Simulation summary

| compound | symmetry | theory | net spin moment [μB per atom] |
|---|---|---|---|
| magnesium hydroxyfluoride | Pnma | r²SCAN | 0.00 |
| RbAg2As | I41/amd | r²SCAN+rVV10 | 0.00 |
| ordered K0.5Li0.5MgBi | P4/nmm | HSEsol | 0.00 |
| LiAuF4 | I4/mcm | r²SCAN | 0.00 |
| La3HgN | Imma | r²SCAN | 0.00 |
| CrCO3 | P21/m | r²SCAN+U | 0.00 |
| cubic perovskite potassium magnesium hydride | - | r²SCAN+rVV10 | 0.00 |
| Sc2RuIr | Fm-3m | r²SCAN | 0.00 |
| NaAgPb2F6 | R3 | r²SCAN+rVV10 | 0.00 |
| CaPt | F-43m | PBE | 0.00 |
| Ra2MgS3 | Pnma | r²SCANh | 0.00 |
| In2Po2Te | Cc | r²SCAN+rVV10 | 0.00 |
| CeRuSi | P4/nmm | PBE | 0.00 |
| double perovskite Pb2MgTeO6 | Fm-3m | r²SCANh | 0.00 |
| Sc2MgH6 | P-3m1 | r²SCAN | 0.00 |
| TlAu2VO4 | P-421c | r²SCAN | 0.00 |